| compound | symmetry | system | method | remark | result |
|---|---|---|---|---|---|
| hexagonal MoP(10-11) grown on orthorhombic Cu₂SnTe₃(010) | - | - | r2SCAN+rVV10 | - | work of separation 1.76 J/m²; shortest distance across 2.38 Å; contact potential -0.240 eV |
| bct In(001) grown on monoclinic Ag₂SiS₃(001) | - | - | r2SCAN+rVV10 | this method failed a lab check: work of separation | work of separation 0.613 J/m² |
| Bi₂TeS₂ | R3m, #160 | - | r2SCAN+D4 | - | magnetic moment 0.0 μB/atom |
| Heusler ScCu₂In | - | - | r2SCAN | - | shear modulus 52 GPa; Young's modulus 135 GPa |
| cubic antiperovskite K₃OI(100) grown on orthorhombic BaCO₃(101) | - | - | r2SCAN+rVV10 | - | work of separation 1.10 J/m²; shortest distance across 2.38 Å; interface dipole -0.665 eV |
| TbMnSi2 | Cmcm | (061) surface | r2SCAN | - | work function 3.9 eV |
| P63/mmc WB2(0001) on P63/mmc Mg(0001) | - | - | r2SCAN+rVV10 | - | work of separation 2.78 J/m²; shortest distance across 2.78 Å; contact potential 1.03 eV |
| B2 TlCl(100)/rhombohedral La₄Ti₃O₁₂(10-14) heterojunction | - | - | r2SCAN+rVV10 with HSE06 band edges | - | valence offset (film less substrate) 1.37 eV; conduction offset (film less substrate) -0.862 eV |
| tetragonal TiAl(110) grown on chalcopyrite CuAlTe₂(110) | - | - | r2SCAN+rVV10 | this method failed a lab check: work of separation | work of separation 1.42 J/m² |
| GeI2 on Bi2Te3 | - | - | r2SCAN+rVV10 | - | binding energy 11.4 meV/Å²; spacing 3.71 Å; interface dipole -0.0677 eV |
| cubic YP(100) grown on hexagonal Ru(10-10) | - | - | r2SCAN+rVV10 | - | work of separation 3.19 J/m²; shortest distance across 2.43 Å; contact potential -0.872 eV |
| interface of SrTi₀.₇₅Sn₀.₂₅O₃ with CaSnO₃ on a (001) SrTiO₃ substrate | - | - | a dielectric-dependent hybrid + spin-orbit coupling | - | hole barrier from the first layer into the second 0.778 eV; calculated first layer's gap 3.81 eV; calculated second layer's gap 5.19 eV |
| a-MgSiO₃/4H-SiC interface | - | - | r2SCAN | a learned potential made the glass | insulator density 2.59 g/cm³; insulator's optical permittivity 2.40 |
| interface between Mo(110) and Al-terminated LiAlO₂(101) (γ-LiAlO2 type) | - | - | r2SCAN+rVV10 with HSE06 band edges | - | electron barrier 2.89 eV |
| α-Al(110) grown on tetragonal InGaP₂(112) [zincblende (110)] | - | - | r2SCAN+rVV10 | this method failed a lab check: work of separation | work of separation 1.22 J/m² |
| trigonal La₂O₃(0001)/calcium ferrite-type SrIn₂O₄(100) heterojunction, fit 2 | - | - | r2SCAN+rVV10 with HSE06 band edges | - | valence offset (film less substrate) 0.130 eV; conduction offset (film less substrate) 1.92 eV |